Calculated properties

LiGaI4 (space group I-4, tetragonal) by DFT-HSE06 → theoretical band gap 3.74 eV
defect chalcopyrite ZnGa2Se4 (space group I-4, tetragonal) by DFT-r2SCAN → theoretical band gap 2.04 eV; vs experiment: band gap = 2.2 eV (defect chalcopyrite, 298 K, approximate)